ReO3-type ScF₃, Al substituting for Sc (Al_Sc) by r²SCAN with HSE06 band edges -> PL FWHM (300 K, electron capture, initial charge +1) 1.04 eV